Calculated properties

| Compound | Symmetry | Case | Functional | Remark | Result |
|---|---|---|---|---|---|
| the reaction Ti(CH3)2Cp2(g) + 2 SiH2Cl2(g) → TiSi2(s) + 12/5 CpH(g) + 4/5 H2(g) + 4 HCl(g) | - | - | rev-vdW-DF2 | this method missed its lab check, putting depositions too far uphill | ΔE_elec of reaction 4.05 eV; ΔG at 200 °C with each gas at 1 bar 1.15 eV; ΔG at 300 °C with each gas at 1 bar 0.61 eV; ΔG at 400 °C with each gas at 1 bar 0.08 eV |
| bromine–strontium neutral-atom pair in isolation | - | lowest-lying state found, measured from the free-atom dissociation limit | scalar-relativistic r2SCAN | not checked against measurements | interaction energy ΔE_int at 2.2 Å -2.146 eV; interaction energy ΔE_int at 2.4 Å -3.574 eV |
| 2H-WSe2 | P63/mmc | Cl on Se's site, with the pure elements as reservoirs | HSE06 | not checked against measurements | formation energy ΔEf with the Fermi level at the center of the bandgap 1.08 eV; ground-state defect charge for EF − EV = Eg/2 1 e; formation energy E_f of the defect with charge +1 for a Fermi level at the top of the valence band 0.33 eV |
| low-density amorphous structure of InGaZnO4 at 5.53 grams per cubic centimetre | - | O atom (bonded to 2 In and 2 Zn; 2.88 Å from the defect) at interstitial H (charge -1; as H on metal; nearest metals Ga at 1.6 Å, Zn at 1.7 Å, Ga at 3.1 Å, Ga at 3.1 Å and Ga at 3.1 Å) | LAK on r2SCAN geometries | such values missed their lab check; a learned potential made the glass; usually not the lowest form at this charge | ¹⁷O C_Q 1.89 MHz |
| an extra Zn atom in amorphous Si3N4 | - | Fermi level at mid-gap | r2SCAN+rVV10 on r2SCAN geometries | not checked against measurements; a learned potential made the glass; no lower charge was tried; the guest binds to a flaw of the glass in some cells | lowest-energy charge state 0.00 e |
| bcc Mo(110) / W-terminated W5Si3-type W5Si3(110) junction | - | lower crystal first, 18:4 ratio of surface cells, max. strain 2.3%, 7° between close-packed directions of adjacent crystals | LAK + Landauer transport | the same calculation in r2SCAN missed its lab check on sharp joins of pure metals; an idealized interface; may not be converged | ASR (area-specific resistance) 2.80 fΩ m²; mean probability of electron backscattering into the lower Mo for incidence from that side 78.2 %; average reflection probability of electrons arriving from the overlying W5Si3 52.3 %; G/A (Landauer) 0.2332 ×10¹⁵ S/m² |
| an isolated pair of neutral La and Ta atoms | - | lowest electronic state found, spin-unrestricted | scalar-relativistic r2SCAN | - | N↑ − N↓ at 2 Å separation 2; N↑ − N↓ at 2.2 Å separation 2 |
| wurtzite Al0.75Sc0.25N doped with 8.33% B on the cation sites | - | (0001) film, -2% biaxial strain, one Al32Sc12B4N48 SQS | r2SCAN+rVV10 | - | calculated density 3.395 g/cm3; effective IR-active phonon frequency for E ⊥ c 610 cm⁻¹; ω_eff,∥ of the polar phonons (∥ c) 569 cm⁻¹ |
| bcc Mo(110) / about 7 Å of melt-quenched MoO2 / hcp Ru(0001) junction | - | the lowest in energy of 3 small samples, listed from the bottom up, matched at 14:15 surface cells, strained by up to 1.4%, each crystal's close-packed rows turned from the last one's by 11° | r2SCAN + Landauer transport | this method missed its lab check on sharp joins of pure metals; a learned potential made the glass; the film has reacted with the leads | specific resistance, ↑ spin channel only 19.3 fΩ m²; RA_↓ 17.2 fΩ m² |
| gaseous GeF4(py) | - | name: tetrafluoro(pyridine)germanium | ωB97M-V//ωB97X-D3(BJ) | - | contribution of carbon 2p atomic orbitals to the molecular orbital holding the excess electron in the relaxed anion 76 %; contribution of nitrogen 2p atomic orbitals to the molecular orbital holding the excess electron in the relaxed anion 20 %; RMS radius of the excess-electron orbital in the relaxed anion 2.0 Å |
| polar orthorhombic ZrO2 (space group Pca2_1) with 12.5% of the cations replaced by Sc and 6.25% of the anions replaced by F | - | zero stress, one Zr28Sc4O60F4 special quasirandom structure (SQS) | r2SCAN+rVV10 | - | cell volume divided by the number of cation sites 33.85 Å3; average polar anion displacement relative to the fluorite structure 0.286 Å |
| amorphous Al2O3 with 7.2 OH/nm² | - | reaction [C4H12NSi]* + Mo(MeCp)(CO)2(NO) → [C4H12NSi]Mo(MeCp)(CO)(NO)* + CO (Mo(MeCp)(CO)2(NO) = dicarbonyl(methylcyclopentadienyl)(nitrosyl)molybdenum) at a full inhibitor layer of bis(dimethylamino)dimethylsilane (bound by SiMe2(NMe2)2 + H* → SiC4H12N* + C2H7N; 1.8 per nm²), 1.11 nm² periodic slab, gas held at 10 Pa | transition-state theory on ωB97M-V//r2SCAN+rVV10 | not checked against measurements; one patch of a glass that a learned potential made; the slab has a lower form; with estimated vibrations | Arrhenius-form activation energy for release of the gaseous product from the surface at 250 °C 0.10 eV; log10(k_des/s⁻¹) of the gaseous product at 250 °C 12.8 |
| clean (010) face of orthorhombic NiSi (Pnma, shortest axis b) | - | surface Si atom (bonded to 4 Ni and Si, and to Ti of the adsorbate; 0.2 Å above the adsorbate-free surface's top heavy atom) beside intact adsorbed TiCl4, at a coverage of 0.89/nm² | r2SCAN on r2SCAN+rVV10 geometries | the thin slab distorts; the surface is metastable, as it has a lower form; may be in another magnetic state; at best metastable, as a reacted form is lower | ground-state QTAIM charge of Si 0.01 e; atoms-in-molecules (AIM) charge on Si with the core vacancy present and its charge counted -0.68 e |
| a-InZnO (In:Zn = 1:5) | - | O atom (bonded to 1 In and 3 Zn; 3.91 Å from the defect) at interstitial H (charge +1; as a hydroxyl; nearest metals Zn at 2.5 Å, Zn at 2.5 Å, Zn at 2.6 Å, Zn at 2.7 Å and Zn at 2.8 Å) | r2SCAN | such values missed their lab check; a learned potential made the glass; includes a lasting rearrangement of the glass | ¹⁷O C_Q 1.96 MHz; quadrupole asymmetry parameter η 0.78 |
| tungsten carbide (WC) | P-6m2, hexagonal | randomly distributed substitutional B on C sites, defect-to-lattice-site ratio 11.8:100, corresponding to 24% of the carbon positions | LDA on PBEsol geometries | - | N(EF) 0.29 states/(eV atom) |
| YNi4Si | Cmmm, orthorhombic | top-surface normal (011), J ∥ [100], single crystal, p = 0, b > a setting | r2SCAN + a Boltzmann size-effect model | not checked against measurements; its bulk resistivity comes from a calculation that missed its lab check | square-wire resistivity at 295 K and 5 nm linewidth 55.8 μΩ-cm; square-wire resistivity at 295 K and 10 nm linewidth 37.2 μΩ-cm; square-wire resistivity at 295 K and 20 nm linewidth 27.8 μΩ-cm |